Simulation summary

- NbRuMo2 in P4/mmm: r2SCAN+rVV10 volume per atom 16 Å^3/atom